Simulation summary

Q: What does MACE-MPA-0 (machine-learned potential) give for La3CoO (space group Pm-3m)?
A: The longitudinal speed of sound in a polycrystal is 3.555 km/s, the transverse speed of sound in a polycrystal is 1.798 km/s and the elastic Debye temperature is 206.6 K.

Q: What does PET-MAD-S 1.6 (machine-learned potential) give for Ru6Zr2C (space group Fm-3m)?
A: The longitudinal speed of sound in a polycrystal is 5.471 km/s, the transverse speed of sound in a polycrystal is 2.492 km/s and the elastic Debye temperature is 345.0 K.

Q: What does MACE-MPA-0 (machine-learned potential) give for Re3Si (space group Fm-3m)?
A: The longitudinal speed of sound in a polycrystal is 5.325 km/s, the transverse speed of sound in a polycrystal is 2.008 km/s and the elastic Debye temperature is 279.9 K.

Task: estimate the DFT (PBEsol) result for Fr4AuBr3 (space group Cmmm).
Answer: longitudinal speed of sound in a polycrystal 1.816 km/s, transverse speed of sound in a polycrystal 0.958 km/s and elastic Debye temperature 87.37 K

Q: What does DFT (PBEsol) give for Co6Fe5Mn (space group Cmmm) (remark: doubtful)?
A: The longitudinal speed of sound in a polycrystal is 5.416 km/s, the transverse speed of sound in a polycrystal is 3.353 km/s and the elastic Debye temperature is 502.1 K.

Task: estimate the PET-OMat-S (machine-learned potential) result for Hg3La3Sb4 (space group I-43d).
Answer: longitudinal speed of sound in a polycrystal 2.874 km/s, transverse speed of sound in a polycrystal 1.146 km/s and elastic Debye temperature 125.4 K

Task: estimate the MACE-MPA-0 (machine-learned potential) result for SnMgF6 (space group Fm-3m).
Answer: longitudinal speed of sound in a polycrystal 6.164 km/s, transverse speed of sound in a polycrystal 3.513 km/s and elastic Debye temperature 460.2 K

Task: estimate the DFT (PBEsol) result for MnCu5Al (space group P4/mmm) (remark: not the ground state).
Answer: longitudinal speed of sound in a polycrystal 4.825 km/s, transverse speed of sound in a polycrystal 2.137 km/s and elastic Debye temperature 304.2 K

Q: What does DFT (PBEsol) give for Ti6CrCo5 (space group Cmmm)?
A: The longitudinal speed of sound in a polycrystal is 6.247 km/s, the transverse speed of sound in a polycrystal is 3.063 km/s and the elastic Debye temperature is 438.9 K.

Q: What does DFT (PBEsol) give for In6Al2O (space group Fm-3m) (on the lattice of Sc6Al2O)?
A: The longitudinal speed of sound in a polycrystal is 4.198 km/s, the transverse speed of sound in a polycrystal is 1.416 km/s and the elastic Debye temperature is 180.8 K.

Task: estimate the MACE-MPA-0 (machine-learned potential) result for In4Fe4Co4Zr3Hf (space group P-43m).
Answer: longitudinal speed of sound in a polycrystal 4.790 km/s, transverse speed of sound in a polycrystal 2.575 km/s and elastic Debye temperature 341.2 K

Task: estimate the PET-OMat-S (machine-learned potential) result for Zn12Fe (space group Im-3).
Answer: longitudinal speed of sound in a polycrystal 3.552 km/s, transverse speed of sound in a polycrystal 1.387 km/s and elastic Debye temperature 189.6 K

Q: What does PET-MAD-S 1.6+D3(BJ) (machine-learned potential) give for KPN2 (space group Fd-3m)?
A: The longitudinal speed of sound in a polycrystal is 10.24 km/s, the transverse speed of sound in a polycrystal is 5.969 km/s and the elastic Debye temperature is 846.6 K.

Task: estimate the MACE-MPA-0 (machine-learned potential) result for TlRhFeHf (space group F-43m).
Answer: longitudinal speed of sound in a polycrystal 4.091 km/s, transverse speed of sound in a polycrystal 2.102 km/s and elastic Debye temperature 274.4 K

Task: estimate the SG4 result for InIr7 (space group Fm-3m).
Answer: longitudinal speed of sound in a polycrystal 5.340 km/s, transverse speed of sound in a polycrystal 3.010 km/s and elastic Debye temperature 408.3 K

Q: What does SevenNet-l3i5 (machine-learned potential) give for SnCr6P (space group Pm-3)?
A: The longitudinal speed of sound in a polycrystal is 6.997 km/s, the transverse speed of sound in a polycrystal is 3.277 km/s and the elastic Debye temperature is 474.6 K.

Task: estimate the PET-MAD-S 1.6 (machine-learned potential) result for Ba4AsTe3 (space group Pm-3m).
Answer: longitudinal speed of sound in a polycrystal 3.439 km/s, transverse speed of sound in a polycrystal 1.971 km/s and elastic Debye temperature 187.2 K

Task: estimate the DFT (r2SCAN) result for Al2Ga2AsSb3 (space group C2).
Answer: longitudinal speed of sound in a polycrystal 4.724 km/s, transverse speed of sound in a polycrystal 2.741 km/s and elastic Debye temperature 300.0 K

Task: estimate the PET-OMat-S (machine-learned potential) result for CrMn2Ni (space group Fm-3m) (remark: doubtful: the cell is unstable against strain in DFT).
Answer: longitudinal speed of sound in a polycrystal 5.204 km/s, transverse speed of sound in a polycrystal 2.540 km/s and elastic Debye temperature 367.9 K

Q: What does MACE-MPA-0 (machine-learned potential) give for AuRu4Ta (space group F-43m) (cell parameters taken from TaFe4Au)?
A: The longitudinal speed of sound in a polycrystal is 7.100 km/s, the transverse speed of sound in a polycrystal is 2.967 km/s and the elastic Debye temperature is 421.5 K.

Q: What does MACE-MPA-0 (machine-learned potential) give for Ni6Ti2B (space group Fm-3m)?
A: The longitudinal speed of sound in a polycrystal is 5.465 km/s, the transverse speed of sound in a polycrystal is 1.935 km/s and the elastic Debye temperature is 292.0 K.

Q: What does MACE-MPA-0 (machine-learned potential) give for Ba3SiO (space group Pm-3m)?
A: The longitudinal speed of sound in a polycrystal is 3.919 km/s, the transverse speed of sound in a polycrystal is 2.161 km/s and the elastic Debye temperature is 228.0 K.

Q: What does SevenNet-0 (machine-learned potential) give for TiRhCoGa (space group F-43m) (remark: not the ground state)?
A: The longitudinal speed of sound in a polycrystal is 4.839 km/s, the transverse speed of sound in a polycrystal is 1.455 km/s and the elastic Debye temperature is 206.4 K.

Q: What does DFT (PBEsol) give for ordered RbTe0.75Se0.25 (space group Pm)?
A: The longitudinal speed of sound in a polycrystal is 2.442 km/s, the transverse speed of sound in a polycrystal is 1.419 km/s and the elastic Debye temperature is 141.2 K.

Q: What does MACE-MPA-0 (machine-learned potential) give for bixbyite-type Fe2O3?
A: The longitudinal speed of sound in a polycrystal is 7.316 km/s, the transverse speed of sound in a polycrystal is 3.733 km/s and the elastic Debye temperature is 555.9 K.
Measurements on Fe2O3 (R-3c) find a longitudinal speed of sound of 7.91 km/s (298 K), a transverse speed of sound of 4.16 km/s (298 K) and a Debye temperature of 660 K (calorimetric, low-temperature limit).

Q: What does DFT (PBEsol) give for Ni4PtPd2Cr (space group P4/mmm) (remark: not the ground state)?
A: The longitudinal speed of sound in a polycrystal is 5.387 km/s, the transverse speed of sound in a polycrystal is 2.829 km/s and the elastic Debye temperature is 408.7 K.

Task: estimate the GFN1-xTB (tight binding) result for CuAg7 (space group Fm-3m).
Answer: longitudinal speed of sound in a polycrystal 3.881 km/s, transverse speed of sound in a polycrystal 1.574 km/s and elastic Debye temperature 201.1 K

Q: What does DFT (PBEsol) give for Ni3Pd3Fe2 (space group Pmmm)?
A: The longitudinal speed of sound in a polycrystal is 5.714 km/s, the transverse speed of sound in a polycrystal is 3.014 km/s and the elastic Debye temperature is 433.7 K.

Task: estimate the PET-OMat-S (machine-learned potential) result for ScRuCuSn (space group F-43m) (on the lattice of ScCoCuSn).
Answer: longitudinal speed of sound in a polycrystal 4.990 km/s, transverse speed of sound in a polycrystal 1.982 km/s and elastic Debye temperature 266.9 K

Task: estimate the MACE-MPA-0 (machine-learned potential) result for SnRhTiLi (space group F-43m) (cell parameters taken from LiZrRhSn).
Answer: longitudinal speed of sound in a polycrystal 4.373 km/s, transverse speed of sound in a polycrystal 2.252 km/s and elastic Debye temperature 293.5 K

Task: estimate the PET-OMat-S (machine-learned potential) result for SnCoTiLi (space group F-43m) (cell parameters taken from LiTiRhSn).
Answer: longitudinal speed of sound in a polycrystal 4.840 km/s, transverse speed of sound in a polycrystal 2.750 km/s and elastic Debye temperature 364.1 K

Task: estimate the PET-OMat-S (machine-learned potential) result for Ca8Cu (space group Fm-3m).
Answer: longitudinal speed of sound in a polycrystal 4.051 km/s, transverse speed of sound in a polycrystal 2.157 km/s and elastic Debye temperature 211.1 K